Compound & Symmetry & Method & Bulk modulus [GPa] \\
\hline
Hf3P4Ta & P3m1 & SevenNet-l3i5 (machine-learned potential) & 151 \\